According to r2SCAN on HSE06 geometries, a gallium–phosphorus defect pair (Ga_Si–P_Si) in quartz (silica) (P3₂21, No. 154) (charge +1, spin 1/2, about C1 symmetry, nucleus: O with 1 Si at 1.60 Å and 1 Ga at 1.75 Å, 2.92 Å from the atom with the most spin) (remark: HSE06, which gave the structure, may spread the hole too far) has a C_Q(¹⁷O) of -5.14 MHz and a N↑ − N↓ in the atom's Voronoi cell of 0.113 electrons.
According to RPBE//rev-vdW-DF2, CH₃C(CH₂)NCHCHNC(CH₃)CH₃ surface species on a NiAl(100) slab with aluminum termination (remark: the same calculation in rev-vdW-DF2 missed its lab check) has a formation energy w.r.t. CH₄(g) + NH₃(g) + H₂(g) of 8.41 eV.
At the TASK level, interstitial hydrogen close to the interface between pseudomorphic Al₀.₅Ga₀.₅N and GaN(0001) (depth 6.3 Å in Al₀.₅Ga₀.₅N from interface 1, GaN Ga-face (0001) contacting Al₀.₅Ga₀.₅N, coordination 1 Ga + 1 N (q = +1) and 1 Al + 2 Ga (q = -1)) (remark: one site in one model; shallow levels aren't counted; its depth differs with its charge) shows a thermodynamically stable charge state for E_F at the GaN valence band maximum of 1 e and a stable charge state at the CBM of GaN of -1 e.
According to ωB97M-V/SMD//B3LYP-D4, Si-O bond breaking by aqueous HF/HCl etchant in the Si(CH₃)₂(OH)-OSiH₃ cluster model of low-k carbon-doped oxide (explicit solvation by 3 extra waters, 1 molar etchant in preassociated form, associative channel) (remark: this method missed its lab check) has a gas-phase electronic contribution to the activation free energy at 25 °C of -10.4 kJ/mol, a continuum solvation contribution to the Gibbs energy of activation at 25 °C of 8.7 kJ/mol, a ZPE correction to the activation free energy at 25 °C of 9.8 kJ/mol, a thermal enthalpy term in the activation free energy at 25 °C of 3.2 kJ/mol and an entropy term (-TΔS) of the free energy barrier at 25 °C of 47.9 kJ/mol.
According to r²SCAN, a Ga atom (bonded to 4 O; 3.16 Å from the defect) at interstitial H (charge -1; as a hydroxyl; nearest metals Ga at 2.4 Å, Ga at 2.5 Å, Ga at 2.9 Å, Ga at 3.0 Å and Ga at 3.2 Å) in a-GaZnO (Ga:Zn = 5:1) (remark: not checked against measurements; a learned potential made the glass; metals trap two of the electrons; includes a lasting rearrangement of the glass; without the cell's charged background, about 0.2 eV higher per unit of positive charge; with the core hole its sign may differ) has an initial-state Ga 1s core-level binding energy shift relative to the Ga average in the defect-free film of 0.04 eV and an initial-state Ga 1s core-level shift (CLS) from the same atom's binding energy in the pristine structure of 0.05 eV.
At the CCSD(T)//ωB97X-D3(BJ) level, the gas-phase protolysis Al(CH3)2Cl + CH3C(O)OH → Al(CH3C(O)O)(CH3)Cl + CH4 (remark: the same calculation in ωB97M-V missed its lab check on activation energies) shows a ΔH‡ (298 K, singlet path, vs. separated reactants) of -80.8 kJ/mol.
At the rev-vdW-DF2 level, Sb_4 cluster on uncovered β-Si₃N₄(0001) (putative global minimum, unreacted with the surface) (remark: the same calculation in r2SCAN+rVV10 missed its lab check; the surface is metastable, as it has a lower form) shows a −E_form per atom of the adsorbed cluster, relative to isolated adatoms (positive = stable) of 0.92 eV, a cohesive energy per atom of the adsorbed cluster, including its bonding to the surface, vs. free atoms (positive = bound) of 4.05 eV and a fragmentation energy, N → 2 + 2 atoms, both fragments adsorbed of 0.73 eV.
According to ωB97M-V/C-PCM//B3LYP-D4, the aqueous cleavage of the Si-N bond of SiF2-NH in the ring SiF2NH(SiH2NH)3 (a cluster model of silicon nitride) by HF with H3O⁺ (3 further explicit waters, etchant at 1 mol/L, its parts already together, associative path) (remark: this method missed its lab check) has a Gibbs free energy of association of the separated reactants into the reactant complex at 25 °C of 13.7 kJ/mol, a relative Gibbs free energy of TS1 (Si-F bond forming and 2 H transfers, 25 °C, separated reactants set to zero) of 40.7 kJ/mol, a Gibbs energy change from the separated reactants to the first intermediate (adduct) at 25 °C of -0.3 kJ/mol, a Gibbs free energy change from the separated reactants to the second intermediate, an adduct, at 25 °C of -30.1 kJ/mol and a relative Gibbs energy of the post-reaction complex (25 °C, separated reactants as zero) of -92.0 kJ/mol.
At the RPBE ΔSCF on r2SCAN+rVV10 geometries level, a C atom (in C2H6N; bonded to 3 H and N; C-N 1.45 Å) of the adsorbed product of the step Hf(NMe2)3* → Hf(NMe2)2* + NMe2* (earlier: Hf(NMe2)4 dissociates at its bond to NMe2) on clean (100)-oriented TiN surface (adsorbate coverage of 0.86 per nm²) (remark: not checked against measurements; the program warned about the relaxation's electronic state; the product may have lower forms; the hole is probably overscreened in this small cell) shows a core-level C 1s binding-energy shift (relative to C bonded to 3 H and N in gaseous Hf(NMe2)4, a mean over 8 such atoms, after adding the adsorbate-free surface's work function) of -2.94 eV.
According to r²SCAN, a gold–carbon defect pair (Au_Si–Cᵢ) in diamond cubic silicon (Fd3̄m, No. 227) (total spin moment of 1 μB in the 0 charge state and 0 μB in the -1 charge state) (remark: the spin is unsure; the same atoms are lower as another defect; may be a broken-symmetry spin state; from an extrapolated curve; such barriers missed their lab check, and real ones can be far lower) has a classical thermal barrier for electron capture from the 1D configuration-coordinate model, starting charge state 0 of 0.34 eV.
According to PBEsol ΔSCF on r2SCAN+rVV10 geometries, an F atom (bonded to C; one of 3 alike) of intact adsorbed CF3COOH on hydroxylated monoclinic ZrO₂(1̄11) surface (4.5 bridging OH/nm²) (adsorbate coverage of 0.75 per nm²) (remark: not checked against measurements; at best metastable, as a reacted form is lower; a bond of the surface opens) has a F 1s binding energy minus that of F bonded to C in gaseous CF₃COOH of -1.92 eV.
According to r2SCAN on HSE06 geometries, a carbon–carbon defect pair (C_N–C_N) in h-boron nitride (at the measured lattice, charge +1, spin 1/2, about C2v symmetry, nucleus: N with 3 B at 1.44 Å, 2.59 Å from the atom with the most spin) has a ¹⁴N NQCC of 1.02 MHz and a N↑ − N↓ in the atom's Voronoi cell of 0.104 electrons.
According to RPBE//rev-vdW-DF2, the reaction Zr(MeCp)(CH3)* → Zr(CH3)* + (MeCp)* on Si-terminated ZrSi2(021) (axes c < a < b) (remark: this method puts whole depositions too far uphill) has a ΔE_rxn (species adsorbed separately) of 1.09 eV.
According to r2SCAN+rVV10, the reaction Zn(C2H5)2(g) → ZnC2H5* + C2H5* (dissociative adsorption) at the two atoms of one dimer (bare As and bare As) on clean InAs(001) beta2(2x4) (outermost-layer dimer, 2.96 nm² slab cell) has a TS distance between the Zn and As atoms that become bonded of 4.17 Å, a TS distance between the C and As atoms that become bonded of 2.44 Å, a transition-state interatomic distance of the Zn–C bond broken in the reaction of 2.41 Å and a lower bound on the TS imaginary frequency of 192 cm⁻¹.
At the LC-ωPBE-D3(BJ)/SMD//B3LYP-D4 with no outer waters level, the aqueous conversion of [Zr(C2H3O2)(OH)2(H2O)5]⁺ (dodecahedral, singlet, ligand bound by 1 carboxyl O) to [Zr(C2H3O2)(OH)2(H2O)2]⁺ (octahedral, singlet, ligand bound by 2 carboxyl O) (balanced by liquid water; ligand, in any protonation state: acetate) (remark: not checked against measurements) shows a standard Gibbs free energy change at 25 °C of -20.6 kJ/mol.
According to GGA-PBEsol, yttrium diffusion along the Σ11 (113)[11̄0] symmetric tilt grain boundary in face-centered cubic rhodium (remark: the same calculation in r2SCAN missed its lab check) has an activation enthalpy of diffusion in the [11̄0] direction, including any defect formation enthalpy of 2.74 eV, an activation enthalpy of diffusion in the [332̄] direction, including any defect formation enthalpy of 3.34 eV, a change in diffusion activation energy from bulk to boundary (direction of lowest activation energy) of -0.73 eV and a difference between grain-boundary and bulk activation energies plus segregation energy (lowest-barrier direction) of -1.36 eV.
At the HSE06 on r2SCAN geometries level, an O atom (bonded to 2 Ga and 1 Zn at 1.83 to 1.97 Å) in a-GaZnO (Ga:Zn = 1:1) (sample 6, generated by quenching, no defect introduced) (remark: such values missed their lab check; a learned potential made the glass) shows a NQCC C_Q for ¹⁷O of 5.17 MHz.
At the r2SCAN with half a core hole level, an O atom (neighbours Ga at 1.87 Å (which has 4 O), Ga at 1.89 Å (4 O), Zn at 1.99 Å (4 O)) in a-GaZnO (Ga:Zn = 2:1) (quenched, defect-free, sample ID 8, 1 eV broadening applied, energy calibrant: measured ZnO peak) (remark: not checked against measurements; a learned potential made the glass) shows an oxygen K-edge photoabsorption cross section at peak 1 of 4 of 1.17 Mb, a σ_abs at O K-edge peak 2 of 4 of 1.14 Mb, a σ_abs at the 3rd of 4 O K-edge peaks of 1.00 Mb and a maximum cross-section of the 4th of 4 peaks in the O K-edge absorption spectrum of 0.76 Mb.
At the HISS level, an unsaturated bond on a Si atom bonded to three other Si atoms, close to the interface of SiO₂ on Si(001) (0.7 Å into the Si from interface 2, total charge +1, reaction: Si-H → bare Si + H on a nearby anion) (remark: one path at one site in one model; the same calculation in HSE06 missed its lab check) shows a transition-state energy relative to the neutral passivated site and a hole at the Si valence-band maximum of 2.49 eV and an energy of the final state relative to the neutral passivated site alone and a hole at the valence-band edge of Si of 1.89 eV.
According to PBEsol on HSE06 geometries, Mg on Si's site next to Sc on Si's site in 4H-SiC (P63mc) (4H polytype, charge +1, spin 2, on the hexagonal site of Si and the quasi-cubic site of Si, about Cs symmetry) (remark: such values missed their lab check; the ground state is unsure; not a gapped ground state in this method; not corrected for spin contamination; values under 150 MHz may be the supercell's; D's sign means little) has a spin-spin contribution to the zero-field splitting D of -248 MHz and a magnitude of the spin-spin contribution to the fine-structure parameter E of 78 MHz.
According to r2SCAN-D4//ωB97X-D3(BJ), the gas-phase dissociative electron attachment e⁻ + Hf(iPr)(NMe2)3 → Hf(iPr)(NMe2)2⁻ + NMe2 (remark: not checked against measurements) has a thermodynamic threshold energy at 0 K of 3.86 eV.
According to r²SCAN, B at the coincidence interface of Ru(0001) with N-terminated wurtzite AlN(000-1) (substituting on the most open Ru site, one solute atom per 0.76 nm², matched at 4:3 surface cells, rotated by 30°, AlN strained by 0.5% and 0.5%) (remark: not checked against measurements; an idealized interface, with no sites tried inside the AlN) has a solute trapping energy relative to an interstitial site in bulk Ru, negative if trapped of -0.80 eV.
According to r2SCAN+rVV10, the band of the N-C stretch of CH2 bonded to C and N (mixed with the C-C stretch of CH3 bonded to C; rock of CH3 bonded to C; 2 modes per cell) at the reacting site after the step O-H* + Hf(NEtMe)4 → O-Hf(NEtMe)3* + HNEtMe on OH/H-terminated Ge(100)-(2×1) (one of each per dimer, all OH on the same side of the dimer row) (simulation cell of 1.3 nm²) (remark: not checked against measurements; the product may have lower forms) has an IR intensity per cell with the field normal to the surface of 2.1 km/mol.
At the r2SCAN+rVV10 with HSE06 band edges level, an erbium dopant on an aluminum site in ordered In₀.₇₅Al₀.₂₅As (P4̄3m, No. 215) (chemically ordered alloy) shows an only stable charge state of 0.00 e.
At the r2SCAN+rVV10 level, the Al(001)/BaTiO₃(001)/SrRuO₃(001) capacitor, listed top to bottom, with SrO-ended SrRuO₃ and tetragonal P4mm BaTiO₃, in short circuit (thickness 17 cation planes, TiO₂ ending, SrRuO₃ (cubic perovskite) and Al (fcc) strained to fit the film, abrupt monodomain, downward polarization) (remark: not checked against measurements; an electrode reconstructed; carriers spilled into the film in r2SCAN+rVV10, so barriers and fields reflect a pinned band edge, not the interface) shows an out-of-plane polarisation at the film centre normalised to the bulk value of 109 %.
According to HSE, a lithium–scandium defect pair (Li_Mg–Sc_Mg) in rock-salt magnesium oxide (charge +1, spin 1/2, about Cs symmetry, nucleus: O with 6 Mg at 2.08 to 2.13 Å, 2.94 Å from the atom with the most spin, mean of 2 alike) (remark: HSE06, which gave the structure, may spread the hole too far) has an isotropic hyperfine parameter a for ¹⁷O of -1.47 MHz, an anisotropic ¹⁷O hyperfine coupling constant b (A∥ = a + 2b) of -5.21 MHz, a C_Q(¹⁷O) of -0.72 MHz, a η of 0.48, a N↑ − N↓ in the atom's Voronoi cell of 0.029 electrons and a N_p↑ − N_p↓ in the atom's PAW sphere of 0.026 electrons.
At the HSE06 on r2SCAN geometries level, an O atom (bonded to 1 In, 1 Ga and 1 Zn at 1.82 to 2.12 Å) in amorphous 1:1:2 indium-gallium-zinc oxide (sample 7, generated by quenching, no defect introduced) (remark: such values missed their lab check; a learned potential made the glass) shows a NQCC C_Q for ¹⁷O of 5.61 MHz.
According to HSE06-D3(BJ) on r2SCAN+rVV10 geometries, a bilayer of GaSe-type GaInSe2 (Se-Ga-In-Se from the bottom) in AbbA AccA stacking (stacking notation starts at the bottom, capitals mark anions) (remark: not checked against measurements) has a ΔV (top vacuum − bottom vacuum) of -466.6 mV.
According to r2SCAN+rVV10, the ligand transfer F* + Ga(CH3)3 → CH3* + GaF(CH3)2, which hands CH3 to a top Al atom (originally bonded to 4 F and 2 O) on glassy AlOF (cell area 1.39 nm²) (remark: this method missed its lab check on barriers; a higher saddle may lie on the way; a lower path may exist; a more strongly bound state lies off this path; one site of one small amorphous model; the barrier may be largely the molecule's release from another site; the ligand ends on another atom; the starting site has a lower form) has a largest cumulative energy rise from any state to a later one on the reaction and desorption pathway of 1.89 eV.
According to GGA-PBEsol, the band of the O-H stretch of hydrogen-bonded OH bonded to two Al and Ru (the higher in wavenumber of 2 such; one mode per cell) at the reacting site after the step O-H* + RuCp2 → O-Ru(C5H5)* + CpH on OH-terminated α-Al₂O₃(0001) with 15.3 bridging OH nm⁻² (simulation cell of 1.4 nm²) (remark: the product may have lower forms) has a mean bond length ⟨r⟩ of the stretching bonds of 0.984 Å.
At the HSE level, As on N's site next to interstitial N in wurtzite GaN (P63mc) (net spin 1 μB at charge +2 and 0 μB at charge +1) (remark: it has rearranged away from the named sites; one charge is never the lowest (negative U); the pair isn't bound at some charges) shows a (2+/+) charge transition level above the VBM of 1.14 eV and a (2+/+) charge transition level below the CBM of 2.08 eV.
At the HSE06 on r2SCAN+rVV10 geometries level, zinc blende Al0.67Sc0.33N with Mg on 4.17% of the cation sites and Si on 4.17% of the cation sites (stress-free, one quasi-random Al28Sc16Si2Mg2N48 cell) (remark: this method missed its lab check) shows a calculated band gap (counting any defect levels) of 3.64 eV.